DFT results

r²SCAN predicts that AgCuCdSiSe4 in I-4 (evaluated at temperature T = 300 K) has a frequency below which heat is carried in 100 nm grains (50%) of 30 cm-1 and a frequency below which heat is carried in 100 nm grains (90%) of 91 cm-1.
r²SCAN gives AlN in Fm-3m (evaluated at temperature T = 300 K) a frequency below which heat is carried in 100 nm grains (50%) of 331 cm-1 and a frequency below which heat is carried in 100 nm grains (90%) of 518 cm-1.